Calculated properties

La₅Sc₄Ga₄ (space group I4/m, No. 87) | r2SCAN | nearest neighbours (Sc–Ga): 2.88 Å | nearest neighbours (La–Ga): 3.30 Å
Pd₅Pt₄In₄ (space group I4/m, No. 87) | r2SCAN | nearest neighbours (Pd–In): 2.71 Å | nearest neighbours (Pt–In): 2.77 Å